| formula | space group | theory | remark | result |
|---|---|---|---|---|
| LiVOF3 | P21 | r2SCAN+U | the magnetic order is undecided | largest atomic moment 0.76 μB; magnetisation 0.17 T; lead of parallel spins over the best other order 0.0 meV per magnetic atom |
| trigonal Cs3Sb2Cl9 | P-3m1 | r2SCAN+rVV10 | - | magnetic moment 0.00 μB per atom |
| HfMo4Si3 | I4/mcm | PBE | - | density 8.78 g/cm³; energy above competing phases 178 meV/atom; cohesive energy 6.01 eV/atom; states at Fermi level 0.73 per eV per atom |
| Sr3LaFe4O12 | R-3c | r2SCAN+U | - | largest atomic moment 3.63 μB; magnetisation 0.85 T; size of the spin polarisation at Fermi level 100 %; lead of parallel spins over the best other order 59 meV per magnetic atom |
| ThGeO4 | I41/a | PBEsol | - | formation energy -2.83 eV per atom |
| MnVF6 | R-3 | r2SCAN | - | calculated least direct gap 0.51 eV |
| Rb2AuP | Cmcm | PBE | - | volume 32.7 Å³ per atom |
| ThCr2Si2-type SrCo2Si2 | I4/mmm | r2SCAN | - | magnetic moment 0.00 μB per atom |